formula, space group, method, lattice energy [kJ mol⁻¹]
C2Te2F6, P21/c, r²SCAN+rVV10, 76.3
C2H2N6, P21/c, r²SCAN+rVV10, 148.1